Computed values

- ZnGa₄Se₅ [P3̄m1]: DFT (r2SCAN) ρ_calc 4.82 g/cm^3, E_hull (compound itself excluded from the hull) 41 meV/atom, atomization energy per atom 3.23 eV atom⁻¹
- Sc3S4 [C2/m]: r²SCAN+rVV10 ρ_calc 3.07 g/cm^3, E_hull (compound itself excluded from the hull) 47 meV/atom, atomization energy per atom 5.74 eV atom⁻¹, DOS at the Fermi level 0.38 per eV per atom
- SnSb₂Te₄ [R3m]: r²SCAN+rVV10 ρ_calc 6.34 g/cm^3, E_hull (compound itself excluded from the hull) 8 meV/atom, atomization energy per atom 2.89 eV atom⁻¹, DOS at the Fermi level 0.02 per eV per atom; vs measured: SnSb2Te4 (trigonal, R-3m): density = 6.493 g/cm³ (calculated from lattice parameters)
- MgTiSb₂O₈ [Cmmm]: DFT (r2SCAN) ρ_calc 5.53 g/cm^3, E_hull (compound itself excluded from the hull) 23 meV/atom, atomization energy per atom 5.13 eV atom⁻¹
- ZrNb₂WO₄(AsO₄)₄ [Pm]: r²SCAN+rVV10 ρ_calc 4.08 g/cm^3, E_hull (compound itself excluded from the hull) 40 meV/atom, atomization energy per atom 5.58 eV atom⁻¹
- Ag₂BiZn₂GaTe₂O₁₂ [I4₁/acd]: DFT (r2SCAN) ρ_calc 6.95 g/cm^3, E_hull (compound itself excluded from the hull) 50 meV/atom, atomization energy per atom 3.84 eV atom⁻¹
- BaNiO₃ [Pnma], spin-paired calculation: r²SCAN+U ρ_calc 6.12 g/cm^3
- CoNi8 [I4/mmm]: DFT (r2SCAN) ρ_calc 9.27 g/cm^3, E_hull (compound itself excluded from the hull) -1 meV/atom, atomization energy per atom 4.67 eV atom⁻¹, DOS at the Fermi level 0.82 per eV per atom
- LiIn4AlS8 [F-43m]: DFT (r2SCAN) ρ_calc 4.13 g/cm^3, E_hull (compound itself excluded from the hull) 35 meV/atom, atomization energy per atom 3.68 eV atom⁻¹
- Li₃MgV₄Co₅Ge₅ [Imm2]: r²SCAN+rVV10 ρ_calc 6.77 g/cm^3, E_hull (compound itself excluded from the hull) 60 meV/atom, atomization energy per atom 4.28 eV atom⁻¹
- SrO₂ [I4/mmm]: DFT (r2SCAN) ρ_calc 4.76 g/cm^3, atomization energy per atom 4.58 eV atom⁻¹; vs measured: density = 4.78 g/cm³
- Pb₅Bi₃ [Cmmm]: r²SCAN+rVV10 ρ_calc 11.18 g/cm^3, E_hull (compound itself excluded from the hull) 52 meV/atom, atomization energy per atom 2.84 eV atom⁻¹, DOS at the Fermi level 0.52 per eV per atom
- KTlSc₄Te₈ [C2/m]: DFT-PBEsol ρ_calc 5.16 g/cm^3, E_hull (compound itself excluded from the hull) 53 meV/atom, DOS at the Fermi level 0.27 per eV per atom
- La₂BiHfO₄ [P4/mmm]: DFT (r2SCAN) ρ_calc 8.38 g/cm^3, E_hull (compound itself excluded from the hull) 170 meV/atom, atomization energy per atom 6.58 eV atom⁻¹, DOS at the Fermi level 0.08 per eV per atom
- NaMgP [P6₃mc]: DFT (r2SCAN) ρ_calc 2.21 g/cm^3, E_hull (compound itself excluded from the hull) 107 meV/atom, atomization energy per atom 2.72 eV atom⁻¹
- Sr₄NiCu₃ [P6̄m2]: DFT (r2SCAN) ρ_calc 4.07 g/cm^3, E_hull (compound itself excluded from the hull) 12 meV/atom, atomization energy per atom 2.99 eV atom⁻¹, DOS at the Fermi level 0.65 per eV per atom